Calculated properties

Calculations on Mo₃Rh₂Cu₃ [R32, rhombohedral] with DFT-r2SCAN yield a density of states within about 0.2 eV of the Fermi level of 0.735 states/eV per atom, a shear modulus (Hill average) of 78.82 GPa, a Young's modulus (Hill average) of 211.1 GPa, an elastic constant C11 of 338.0 GPa, an elastic constant C12 of 150.6 GPa and an elastic constant C13 of 167.2 GPa. Calculations on Sc₂Ni₃MnGe₄ [P4̄m2, tetragonal] with DFT (LDA) yield a density of states within about 0.2 eV of the Fermi level of 0.593 states/eV per atom, a spin polarisation near the Fermi level of -10.05 % and a largest spin moment on one atom of 1.762 μB. Calculations on Ga2Al2NP3 [P3m1] with mTASK yield a computed smallest direct gap of 1.564 eV. With MS2, we obtain for GeC [P6̄m2, hexagonal] a density of states within about 0.2 eV of the Fermi level of 0.347 states/eV per atom and a mean Fermi velocity of 10.32 10⁵ m/s. With PET-OMat-S (machine-learned potential), we obtain for V₉S₈ [P1, triclinic] a lowest optical phonon at the zone centre (negative if imaginary) of 123.0 cm⁻¹. Calculations on AuS₂Cl [C222₁, orthorhombic] (under uniaxial strain of +1% in the [100] direction, other dimensions fixed) with r²SCAN+D3(BJ) (remark: doubtful) yield a hole mass (harmonic mean over directions) of 0.830 m_e. Calculations on TiW₄Si₃C₈ [P3m1, trigonal] with SCAN yield a density of states within about 0.4 eV of the Fermi level of 0.411 states/eV per atom. Calculations on TiIrCuIn [F4̄3m, cubic] with optPBE-vdW yield a bulk modulus of 155 GPa. With SCAN, we obtain for KNiO₆I [P312, trigonal] (uniaxial strain ε = +2.4% along [0001]) (remark: doubtful) a hole mass (harmonic mean over directions) of 4.892 m_e. Calculations on Y₂IrCu₃ [R3̄m, rhombohedral] with DFT-PBEsol yield a density of states within about 0.2 eV of the Fermi level of 0.596 states/eV per atom. With SevenNet-l3i5 (machine-learned potential), we obtain for AgTeO3 [C2/m] (remark: doubtful: it includes the strain energy of another functional's geometry) an energy of formation of -0.59 eV per atom. With PBEsol+DMFT, we obtain for WCo₃ [P4/mmm, tetragonal] a computed band gap of 0.00 eV. Calculations on HgZn₃S₃Te [R3m, rhombohedral] with PET-MAD-S 1.6 (machine-learned potential) yield a bulk modulus of 60 GPa. Calculations on Au₂Cu₃NiGa₂ [Amm2, orthorhombic] with DFT-r2SCAN yield a mean distance to the nearest neighbour of 2.573 Å, a lattice constant a of 4.252 Å, a lattice constant b of 5.439 Å, a lattice constant c of 9.501 Å and a mean distance from the Ga site to its 12 nearest neighbours of 2.684 Å. Calculations on Rh₃Sn₄ [R3̄m, rhombohedral] with optB88-vdW yield an energy of formation of -0.25 eV per atom. Calculations on VIrGe [P-42m] with DFT-r2SCAN yield a density of 10.59 g/cm³, a mean distance to the nearest neighbour of 2.501 Å, a lattice constant a of 5.898 Å, a lattice constant c of 5.692 Å and a mean distance from the V site to its first shell of neighbours of 2.614 Å. Calculations on SrHg₂InBi [C2/m, monoclinic] (+2% biaxial strain in (010), no Poisson relaxation) with MACE-MPA-0 (machine-learned potential) yield an energy relative to the unstrained cell of 4.761 meV/atom and a mean in-plane stress, positive in tension of 1.192 GPa. With DFT-PBEsol, we obtain for Co₂Ag₃Al₃ [P4/mmm, tetragonal] (P = 7.5 GPa) a lattice constant a of 2.971 Å, a lattice constant c of 12.09 Å, a density of 8.129 g/cm³, a mean distance to the nearest neighbour of 2.505 Å, a shortest distance from Al to its first shell of neighbours of 2.364 Å and a longest distance from Al to its first shell of neighbours of 3.228 Å. With DFT-r2SCAN, we obtain for Mo₃Pt₅ [Pmm2, orthorhombic] a computed band gap of 0.00 eV. Calculations on CaSnS₂ [Fd3̄m, cubic] with mBEEF yield a hole mass (harmonic mean over directions) of 0.564 m_e. Calculations on V₃GaC [Cmcm, orthorhombic] (P = 6 GPa) with DFT-r2SCAN yield a computed band gap of 0.00 eV. Calculations on NaPb₂GaO₄ [I4̄2m, tetragonal] with DFT-PBEsol (remark: doubtful) yield a mean electronic relative permittivity of 5.630 and a long-wavelength refractive index (mean over directions) of 2.373. With PET-OMAD-S (machine-learned potential), we obtain for Au₂SiSe₃ [Cmc2₁, orthorhombic] an energy of formation of -0.14 eV per atom. Calculations on TaMo [Fd-3m] (on the lattice of WMo) with DFT-r2SCAN yield a Poisson's ratio (Hill average) of 0.366, a longitudinal speed of sound in a polycrystal of 5.289 km/s, a transverse speed of sound in a polycrystal of 2.430 km/s and an elastic Debye temperature of 325.0 K.